Calculated properties

According to r²SCAN+D3(BJ), beta-germanium tetrabromide has a shortest bond length from Ge to its first coordination sphere of 2.280 Å and a longest Ge–X distance (X = first-shell neighbor) of 2.283 Å. At the GGA-PBEsol level, GeSi3O8 [C2/m] shows a shortest bond length from Ge to its first coordination sphere of 1.868 Å and a longest Ge–X distance (X = first-shell neighbor) of 1.902 Å. According to GGA-PBEsol, ordered PtNiSi$_{0.5}$Ge$_{1.5}$ [#6] has a shortest bond length from Ge to its first coordination sphere of 2.315 Å and a longest Ge–X distance (X = first-shell neighbor) of 2.779 Å. At the GGA-PBEsol level, IrNi$_{3}$Ge$_{2}$Si$_{2}$ [#6] shows a shortest bond length from Ge to its first coordination sphere of 2.343 Å and a longest Ge–X distance (X = first-shell neighbor) of 2.787 Å. According to GGA-PBEsol, Pd$_{3}$NiGe$_{4}$ [#6] has a shortest bond length from Ge to its first coordination sphere of 2.404 Å and a longest Ge–X distance (X = first-shell neighbor) of 2.845 Å.